DFT results

amorphous InGaZnO₄ quenched at 270 K/ps, O vacancy (charge +1; the missing O was bonded to 1 In, 1 Ga and 2 Zn; nearest metals Ga at 1.8 Å, In at 2.1 Å, Zn at 2.3 Å, Zn at 2.5 Å and In at 3.6 Å)
functional: HSE06 on r²SCAN geometries
remark: not checked against measurements; a learned potential made the glass; this form is never the stable one in HSE06
rms width of the whole ESR spectrum from In, Ga and H hyperfine coupling: 93.5 mT
rms width of the whole ESR spectrum from In, Ga and H hyperfine coupling with the dominant nucleus omitted: 56.0 mT
participation ratio P of the spin distribution (~170-atom cell, whole cell = 1): 0.048